Calculations on LaCu3O4(1 1 0) surface (Pm-3n, #223) with r²SCAN yield a work function Φ of 5.21 eV.
With HSE06, we obtain for Na3CdOF3 (P4/mmm, #123) a calculated minimum direct band gap of 4.30 eV and a calculated band gap in the presence of spin-orbit coupling of 2.16 eV.
Calculations on Na3Al13Te20(11-20) surface (R3, #146) with r2SCAN+rVV10 yield a surface energy γ of 0.31 J/m².
Calculations on PbMgF6 (R-3, #148) with HSE06 yield a calculated minimum direct band gap of 5.49 eV.
With r²SCAN, we obtain for Ti3Cu2C2 (R-3m) a formation energy per atom of -0.56 eV per atom.
Calculations on Rh4GaGeAs2 (P1, #1) with r2SCAN+rVV10 yield a cell volume per atom of 15.1 A^3/atom.
Calculations on KWO3 (Pn-3, #201) with r2SCAN+rVV10 yield a bulk modulus B of 114 GPa.
Calculations on HfZrC (P3m1, #156) with r²SCAN yield a calculated band gap of 0.00 eV.
Calculations on Al16P8I13Br11 (P1, #1) with HSE06 yield a calculated minimum direct band gap of 3.33 eV.
With r²SCAN, we obtain for LiIrGa2(1 1 0) surface (Fm-3m, #225) (remark: on (110), nearest to Ir) an energy barrier for dissociating gaseous H2 on the surface (r²SCAN) of 0.14 eV and a r2SCAN energy of H2 fragments coadsorbed on neighboring sites of -0.59 eV.
With r2SCAN with independent particles and HSE06's gap, where absorption reaches 1 per μm, we obtain for Ba2CaB2N4 (R-3m, #166) (gap: HSE06, wavelength: 589, thickness: 500) (remark: 0.40 eV above the gap) an optical absorption edge taken at α = 1 μm⁻¹ of 3.70 eV.
Calculations on Pb4BiMg2Nb3O20 (Cm, #8) with r²SCAN yield a calculated band gap of 0.32 eV.
Calculations on Ca3Zn2As2Se2 (R-3m, #166) with r2SCAN+rVV10 yield a net spin moment of 0.00 Bohr magnetons per atom.
With r²SCAN, we obtain for Sc12Co2OsSnSi2 (Immm) a bulk modulus B of 83 GPa.
Calculations on Ta4CN3 (Fmm2, #42) with r²SCAN yield a crystal density of 14.78 g cm⁻³, an energy relative to competing phases of 100 meV atom⁻¹, an E_coh of 7.82 eV per atom and a density of states at the Fermi energy of 0.44 per eV per atom.
With r2SCAN+rVV10, we obtain for SrCu2GeSe4 (Ama2) a cell volume per atom of 23.4 A^3/atom.